{"compound": "VLa3Sb5", "space_group": "P6_3/mcm, hexagonal", "method": "r²SCAN", "remark": "doubtful: it includes the strain energy of another functional's geometry", "enthalpy of formation [eV atom⁻¹]": -1.02}